DFT results

Crystal, Symmetry, Case, Functional, Remark, Surface energy σ [J m⁻²]
ordered Ta₀.₃₇₅Nb₀.₆₂₅, "P4/mmm, tetragonal", "(110) facet, t_film = 6.9 Å", PBEsol, -, 2.41
Ti₆C₂O, "P4₂/mnm, tetragonal", "(001) facet, t_film = 9.2 Å", MACE-MPA-0 (machine-learned potential), -, 2.84
ordered PbSe₀.₅Te₀.₅, "C2/m, monoclinic", "(010) facet, t_film = 4.4 Å", HSE06, -, 0.17
RbLiSe, "P4/nmm, tetragonal", "(100) facet, t_film = 16.0 Å", SCAN, doubtful: it includes the strain energy of another functional's geometry, 0.39
CaCoF₄, "I4₁/a, tetragonal", "(101) facet, t_film = 9.4 Å", PBEsol+U, doubtful: it includes the strain energy of another functional's geometry, 0.72
LaBiTe, Pnma, "(100) surface, 12.0 Å film", r2SCAN+SOC, -, 0.93
Hf2Ga2Al, Fdd2, "(100) surface, 7.0 Å film", r2SCAN, -, 1.79
Sr₂CeO₄ (distrontium cerate), "Pbam, orthorhombic", "(010) facet, t_film = 15.4 Å", r2SCAN, -, 0.97
Fe2GeSi, P4/mmm, "(110) surface, 7.9 Å film", r2SCAN, -, 1.44
FePt₃, "I4/mmm, tetragonal", "(100) facet, t_film = 7.7 Å", MEAM (force field), -, 2.60
Ta5Mn4Fe, P4/mmm, "(110) surface, 8.6 Å film", PET-OMat-S (machine-learned potential), -, 2.63
In₃Se, "R3̄m, rhombohedral", "(101̄0) facet, t_film = 4.5 Å", r2SCAN+D3(BJ), doubtful: it includes the strain energy of another functional's geometry, 0.49
Ti₃Al₇, "C2/m, monoclinic", "(110) facet, t_film = 3.7 Å", PBEsol, -, 1.93
BaGa, "I4/mmm, tetragonal", "(100) facet, t_film = 7.3 Å", PBEsol, -, 0.65
Cd2HgS2Te, Imm2, "(100) surface, 12.9 Å film", HISS, doubtful: it includes the strain energy of another functional's geometry, 0.29
W₂Mo₁₃, "P1̄, triclinic", "(010) facet, t_film = 12.8 Å", MACE-MPA-0 (machine-learned potential), doubtful: a label or description may not fit the structure that was computed, 3.08
NaAgC2, P4/mmm, "(110) surface, 15.8 Å film", r2SCAN, -, 0.22
YPd2Sn2, P4/nmm, "(100) surface, 8.8 Å film", PBEsol, -, 0.97
Hf₂NiGeSi, "C2/m, monoclinic", "(010) facet, t_film = 5.8 Å", r2SCAN+rVV10, doubtful: it includes the strain energy of another functional's geometry, 2.63
ScZr₂Ni₂, "P4/mbm, tetragonal", "(100) facet, t_film = 7.3 Å", r2SCAN+rVV10, -, 2.03
ordered Hf₀.₈Ti₀.₂C, "I4/m, tetragonal", "(100) facet, t_film = 7.2 Å", HSE06, doubtful: it includes the strain energy of another functional's geometry, 2.53
TiTa₂W₄, "C2/m, monoclinic", "(001) facet, t_film = 21.3 Å", PET-MAD-S 1.6 (machine-learned potential), -, 3.75
Fr2PtH2, I4/mmm, "(100) surface, 6.6 Å film", PBEsol, -, 0.54
KTlSe₃, "Cmc2₁, orthorhombic", "(110) facet, t_film = 18.0 Å", r2SCAN, -, 0.20